Simulation summary

Within r²SCAN, Ni3Rh13 (Amm2, no. 38) is found to have a nickel 3d occupation number per atom of 8.7, an occupied Ni 3d band center relative to the Fermi level of -2.16 eV, a rhodium 4d occupation number per atom of 8.2 and an occupied Rh 4d band center relative to the Fermi level of -3.10 eV. Within r²SCAN, Ag2Au4Zn3 (C2/m, no. 12) is found to have an ε″ (interband, 3 eV) of 6.6 and an ε″ (interband, 5 eV) of 4.1. Within r²SCAN, Ti7S12 (P-1, no. 2) is found to have a 45 component of the elastic stiffness tensor in Voigt notation of -0.7 GPa, a 46 component of the elastic stiffness tensor in Voigt notation of -0.1 GPa and a 56 component of the elastic stiffness tensor in Voigt notation of 0.5 GPa. Y2TeO6 (P2_12_12_1, no. 19) was studied in r²SCAN shifted to the HSE06 gap, where its refractive index n along [100] at λ = 589 nm equals 1.91, its index of refraction for b-polarized light (589 nm) equals 1.90 and its index of refraction along c at a wavelength of 589 nm equals 1.92. Zr6FeZn5 (Immm, no. 71) was studied in r²SCAN, where its (ρλ)_max (worst transport axis) equals 27.7 ×10⁻¹⁶ Ω m² and its spin polarisation of the current equals 37 %. Within r²SCAN, Er3CuSnS7 (P63) is found to have a NN Cu–S separation of 2.21 Å, a NN Sn–S separation of 2.38 Å and a NN Er–S separation of 2.70 Å. Within HSE, Ba4RhO6 (I4/mmm, no. 139) is found to have a size of the largest magnetic moment inside any rhodium atomic sphere of 0.49 μB and a size of the largest magnetic moment inside any oxygen atomic sphere of 0.16 μB. CrB-type ZrAl (Cmcm) was studied in r²SCAN, where its interband ε_2 averaged over 800–2500 nm equals 21. Within r²SCAN+rVV10, ordered Sn0.5Ge0.5Te (R-3m, no. 166) is found to have a rigidity modulus of 38.6 GPa, a Young modulus of 92.1 GPa, a Poisson ratio (ν) of 0.19, a density ρ of 6.41 g cm⁻³, a bulk modulus under hydrostatic loading of 50.1 GPa and an elastic anisotropy index Aᵁ of 1.8. Within r²SCAN, RuPtGa2 (P4/mmm) is found to have a CIE 1976 lightness of 74, a redness (a*) of 4, a CIELAB b* of 3 and a C*_ab of 5. Within r²SCAN, Rh2Zn2Ge (P4/mbm) is found to have an ε″ (interband, 3 eV) of 14 and an ε″ (interband, 5 eV) of 9.4. Within r²SCAN, NaLi2BP2O8 (P-1) is found to have a first-order pressure coefficient of the electronic gap of 81.7 meV/GPa, a calculated band-gap deformation potential dE_g/d ln V of -5.28 eV, a calculated a_V (lowest direct gap) of -5.28 eV and a bulk modulus under hydrostatic loading of 64.6 GPa. Within r²SCAN, Ti6Al2C (Fm-3m) is found to have a V_zz at the Ti nucleus of -7.85 ×10²¹ V/m², an asymmetry parameter η of the Ti EFG tensor of 0.00, a Ti NQCC (absolute value) of 46.9 MHz, a highest nuclear quadrupole resonance frequency of titanium of 10.0 MHz, a V_zz at the Al nucleus of 0.00 ×10²¹ V/m² and a V_zz at the C nucleus of 0.00 ×10²¹ V/m². Sc2MnPd (P4/mmm, no. 123) was studied in r²SCAN (remark: metallic, and in good metals electrons carry most of the heat), where its bulk/shear modulus ratio equals 2.29, its speed of sound (longitudinal) equals 4.86 km s⁻¹, its transverse elastic wave velocity v_t equals 2.55 km s⁻¹, its average sound velocity equals 2.86 km s⁻¹, its Debye temp. equals 322 K and its lower limit of lattice thermal conductivity equals 0.79 W m⁻¹ K⁻¹. Within r²SCAN+rVV10, C4H10N4O2 (P2_1/c, no. 14) is found to have a m_e* along b of 1.8 m_e, a conduction-band effective mass at 5° from the a axis of 4.2 m_e and an electron effective mass along a direction 5° from the reciprocal axis c* of 18 m_e. Within r²SCAN, K2NpSbO6 (Fm-3m, no. 225) is found to have a magnetization M of 0.2 μB per atom.